Q: What does r²SCAN give for the Zr₃N(202̄1) surface [P6₃22]?
A: The surface energy is 2.1 J/m2.